In2Pd5Sc in I4/mmm, neutral antisite scandium on the indium sublattice (Sc_In), 32-atom cell, from the pure elements
functional: GGA-PBEsol
formation enthalpy: -1.15 eV

Y2AgAl8 in P4/mmm, neutral Al vacancy (site 1 of 3), 33-atom cell, from the pure elements
functional: r²SCAN
formation enthalpy: 1.10 eV

HfSnPt2S8 in P1, neutral S-on-Pt antisite (site 2 of 2), 24-atom cell, from the pure elements
functional: rVV10
formation enthalpy: 2.49 eV

S5Te2Zn7 in Cm, neutral native sulfur interstitial (S_i), 28-atom cell, from the pure elements
functional: r2SCAN+D4
formation enthalpy: 1.79 eV

AuO2Sr in C2/m, neutral strontium vacancy (V_Sr), 24-atom cell, from the pure elements
functional: r²SCAN
formation enthalpy: 8.14 eV

Mg3LaAl8 in P3, neutral Mg-on-Al antisite (site 1 of 4), 36-atom cell, from the pure elements
functional: PET-OMAD-S (machine-learned potential)
formation enthalpy: 0.25 eV

Cu2MoTe4 in I-4, neutral tellurium vacancy (V_Te), 35-atom cell, from the pure elements
functional: DFT-LDA
remark: doubtful: it includes the strain energy of another functional's geometry
formation enthalpy: 2.88 eV

Hf3N2Zr in C2/m, neutral nitrogen vacancy (V_N) (next to 5 Hf and 1 Zr), 36-atom cell, from the pure elements
functional: r2SCAN+rVV10
remark: doubtful: it includes the strain energy of another functional's geometry
formation enthalpy: 4.26 eV

RbTl3I4 in Cmmm, neutral Rb vacancy, 32-atom cell, from the pure elements
functional: GGA-PBEsol
formation enthalpy: 3.51 eV

Al4LaPd2Ru in R-3m, neutral lanthanum vacancy (V_La), 32-atom cell, from the pure elements
functional: r2SCAN+SOC
remark: doubtful: it includes the strain energy of another functional's geometry
formation enthalpy: 3.60 eV

Ge7Se7SnTe in Pm, neutral germanium vacancy (V_Ge) (site 3 of 7), 32-atom cell, from the pure elements
functional: rVV10
remark: doubtful: the cells may differ in a second way, such as a distortion that only some of them made, so their differences needn't come from the stated change
formation enthalpy: 1.06 eV

Co8Ni in I4/mmm, neutral cobalt vacancy (V_Co) (next to 11 Co and 1 Ni), 27-atom cell, Ni-rich
functional: GGA-PBEsol
formation enthalpy: 1.95 eV

Ni2Te3V in P21/m, neutral nickel vacancy (Vac_Ni) (8-fold site), 24-atom cell, from the pure elements
functional: rVV10
formation enthalpy: 0.62 eV

SrLaPt2P2 in P63/mmc, neutral La-on-Pt antisite, 48-atom cell, from the pure elements
functional: GGA-PBEsol
formation enthalpy: 2.37 eV

hexagonal H3LaO3, neutral hydrogen vacancy (V_H), 28-atom cell, from the pure elements
functional: SevenNet-0 (machine-learned potential)
formation enthalpy: 2.25 eV

In7GaSe8 in P3m1, neutral Ga interstitial, 48-atom cell, from the pure elements
functional: r2SCAN+rVV10
remark: doubtful: it includes the strain energy of another functional's geometry
formation enthalpy: 1.64 eV